Formula	Symmetry	Case	Method	Remark	Result
Si(110), with one H on each top Si atom, after adsorbing 4.8 HCl per nm²	-	removal of one surface atom as SiHCl2(g), 1.25 nm² cell	HSE06//r2SCAN+rVV10	not checked against measurements; a rebuilt layer, which a real surface needn't reach; an upper bound	removal energy (at the easiest site found, with any ligands taken from the surface) 2.43 eV
cubic nickel	No. 225	interstitial nitrogen diffusion, ferromagnetically ordered	PBEsol on rescaled RPBE geometries	the same calculation in RPBE missed its lab check on diffusivities	migration barrier for diffusion in three dimensions (without zero-point energy) 1.43 eV; migration barrier for diffusion in three dimensions (with zero-point energy from RPBE) 1.42 eV